First-principles data

Crystal & System & Theory & Ionisation energy [eV] & experiment \\
\hline
galena (PbS) & (100) face & r2SCAN+rVV10 & 4.40 & PbS (Fm-3m): ionisation energy 5 eV (photoemission threshold) \\